First-principles data

Compound; Space group; Theory; Result
Ge2Sn3ZnO6; P4mm; rVV10; CBM effective mass 0.68 mₑ
KS; Fm-3m; optB88-vdW; "density of states within about 0.2 eV of the Fermi energy 3.599 states/eV per atom; average Fermi velocity 1.116 10⁵ m/s; energy relative to the P-62m phase 564.1 meV per atom"